DFT results

RPBE//rev-vdW-DF2 gives the reaction Ir(EtCp)(cod)* → Ir(cyclo[CH2CH2CHCHCH2CHCHCH])(EtCp)* + H* on Ir(100) (cod: 1,5-cyclooctadiene) (remark: the reactant is unbound in this method, so this means little) an activation barrier relative to the adsorbed reactant of 0.75 eV.
optB88-vdW//rev-vdW-DF2 gives the dissociation of adsorbed HCOOH into adsorbed CHOH and O on CH₂CHCHCH₂-precovered Ru(0001) (2.0 CH₂CHCHCH₂ per nm²) (1.02 nm² surface supercell) (remark: the same calculation in rev-vdW-DF2 missed its lab check on clean surfaces' barriers) an activation barrier relative to the adsorbed reactant of 0.82 eV and a ΔETS relative to the clean surface (gas-phase reference for both) of 0.10 eV.
RPBE//rev-vdW-DF2 predicts that the reaction CH3CH2OH* → CH3CH2O* + H* on Mo(110) precovered with 10.7 CO per nm² (1.12 nm² cell) (remark: the reactant is unbound in this method, so this means little) has an activation barrier relative to the adsorbed reactant of 0.62 eV.
RPBE//rev-vdW-DF2 gives CHCHCHCHCHCHO* dissociation to CHCHCCHCHCHO* + H* at the (100) surface of rhodium an activation barrier relative to the adsorbed reactant of 0.72 eV.